{"compound": "Y2NiPtAl4", "space_group": "Amm2, orthorhombic", "method": "r²SCAN", "C11 [GPa]": 167, "C12 [GPa]": 95.1, "C13 [GPa]": 47.1, "C22 [GPa]": 195, "C23 [GPa]": 64.6, "C33 [GPa]": 149}
{"compound": "SrLa2PtO6", "space_group": "P21/c, monoclinic", "method": "r²SCAN", "C44 [GPa]": 45.8, "C55 [GPa]": 32.5, "C66 [GPa]": 75.2, "C15 [GPa]": -1.4, "C25 [GPa]": 19.2, "C35 [GPa]": -7.4}
{"compound": "SrTeSe2", "space_group": "Pm, monoclinic", "method": "r2SCAN+rVV10", "C44 [GPa]": 32.5, "C55 [GPa]": 8.4, "C66 [GPa]": 20.4, "C15 [GPa]": 0.3, "C25 [GPa]": 0.6, "C35 [GPa]": 1.4}
{"compound": "perovskite KVF3", "method": "r2SCAN+U", "C11 [GPa]": 170, "C12 [GPa]": 28.3, "C44 [GPa]": 23.9}
{"compound": "Ti4CrAu3", "space_group": "P4/mmm, tetragonal", "method": "r²SCAN", "C11 [GPa]": 196, "C12 [GPa]": 103, "C13 [GPa]": 110, "C33 [GPa]": 180, "C44 [GPa]": 76.0, "C66 [GPa]": 50.5}
{"compound": "RhAu2Zn4", "space_group": "I4/mmm", "method": "r²SCAN", "C11 [GPa]": 181, "C12 [GPa]": 67.6, "C13 [GPa]": 110, "C33 [GPa]": 141, "C44 [GPa]": 36.6, "C66 [GPa]": 4.5}
{"compound": "HfZr4O", "space_group": "C2/c, monoclinic", "method": "r²SCAN", "C44 [GPa]": 70.6, "C55 [GPa]": 68.8, "C66 [GPa]": 49.2, "C15 [GPa]": -2.0, "C25 [GPa]": 5.3, "C35 [GPa]": -9.4}
{"compound": "BaSi2TeO8", "space_group": "C2/m", "method": "r²SCAN", "C11 [GPa]": 111, "C12 [GPa]": 61.0, "C13 [GPa]": 23.6, "C22 [GPa]": 238, "C23 [GPa]": 45.7, "C33 [GPa]": 116}
{"compound": "Mg2PdAl", "space_group": "P63/mmc", "method": "r²SCAN", "C11 [GPa]": 157, "C12 [GPa]": 73.8, "C13 [GPa]": 43.3, "C33 [GPa]": 112, "C44 [GPa]": 50.3}
{"compound": "EuBi2O4Br", "space_group": "P4/mmm", "method": "r²SCAN", "C11 [GPa]": 165, "C12 [GPa]": 85.0, "C13 [GPa]": 31.7, "C33 [GPa]": 81.1, "C44 [GPa]": 24.8, "C66 [GPa]": 79.1}
{"compound": "BaPdO2", "space_group": "Cmcm, orthorhombic", "method": "r²SCAN", "remark": "elastically unstable", "C11 [GPa]": 128, "C12 [GPa]": 58.6, "C13 [GPa]": 16.1, "C22 [GPa]": 151, "C23 [GPa]": 46.2, "C33 [GPa]": 130}
{"compound": "SrNi2B2", "space_group": "Cmcm", "method": "r²SCAN", "C11 [GPa]": 321, "C12 [GPa]": 90.2, "C13 [GPa]": 1.2, "C22 [GPa]": 292, "C23 [GPa]": -2.2, "C33 [GPa]": 156}